Calculated properties

Within PET-OMat-S (machine-learned potential), Ag$_{5}$Sn in C2/m, no. 12 is found to have a shear modulus (VRH average) of 15.51 GPa, a modulus of elasticity (Hill average) of 43.71 GPa, a Poisson's ratio ν$_{H}$ in the Hill approximation of 0.409, a speed of sound (longitudinal, polycrystalline) of 3.232 km s⁻¹, an aggregate shear-wave velocity V$_{S}$ of 1.267 km s⁻¹ and a Debye temperature from elastic wave velocities of 160.6 K.
Ga$_{3}$AlN$_{3}$P in R3m, no. 160 was studied in PET-MAD-S 1.6+D3(BJ) (machine-learned potential), where its shear modulus (VRH average) equals 90.47 GPa, its modulus of elasticity (Hill average) equals 227.4 GPa, its elastic constant C$_{11}$ equals 302.8 GPa, its elastic constant C$_{12}$ equals 95.92 GPa, its elastic constant C$_{13}$ equals 73.05 GPa and its elastic constant C$_{33}$ equals 315.1 GPa.
Within PET-OMat-S (machine-learned potential), BaAg$_{2}$Bi$_{2}$ in P2$_{1}$/m, no. 11 is found to have a shear modulus (VRH average) of 14.24 GPa, a modulus of elasticity (Hill average) of 38.35 GPa, a Poisson's ratio ν$_{H}$ in the Hill approximation of 0.347, a speed of sound (longitudinal, polycrystalline) of 2.675 km s⁻¹, an aggregate shear-wave velocity V$_{S}$ of 1.296 km s⁻¹ and a Debye temperature from elastic wave velocities of 139.2 K.
Sr$_{3}$PtAl$_{3}$Sn$_{2}$ in P$\bar{6}$2m, no. 189 was studied in MACE-MPA-0 (machine-learned potential), where its shear modulus (VRH average) equals 26.86 GPa, its modulus of elasticity (Hill average) equals 68.61 GPa, its elastic constant C$_{11}$ equals 69.69 GPa, its elastic constant C$_{12}$ equals 35.38 GPa, its elastic constant C$_{13}$ equals 39.47 GPa and its elastic constant C$_{33}$ equals 102.8 GPa.